First-principles data

[MACE-MPA-0 (machine-learned potential)] MnNaP (P4/nmm, no. 129): compression modulus = 38 GPa
[PET-OMAD-S (machine-learned potential)] Al2NP (R3m, no. 160): compression modulus = 115 GPa
[MACE-MPA-0+D3(BJ) (machine-learned potential)] LuYSi2O7 (C2, no. 5): compression modulus = 144 GPa
[PET-OMAD-S (machine-learned potential)] Cs2Au2Br3Cl3 (Fmm2): compression modulus = 15 GPa
[PET-OMAD-S+D3(BJ) (machine-learned potential)] ZnCd2MgSe4 (I-4, no. 82): compression modulus = 57 GPa
[r2SCAN] L12 Al3Y: compression modulus = 81 GPa
[MACE-MPA-0 (machine-learned potential)] Co5Ag6Cu (P3m1): compression modulus = 114 GPa
[GFN1-xTB (tight binding)] fcc Cu: compression modulus = 72 GPa; vs measured: bulk modulus 137 GPa (fcc)
[MACE-MPA-0 (machine-learned potential)] Ba2PbRuO6 (C2/m): compression modulus = 96 GPa
[PET-OMAD-S (machine-learned potential)] HfTiN2 (P-6m2): compression modulus = 243 GPa
[PBE] Hf2AlKO6 (Fm-3m, no. 225): compression modulus = 148 GPa
[PET-MAD-S 1.6 (machine-learned potential)] Cd3S2Se (I-4m2, no. 119): compression modulus = 56 GPa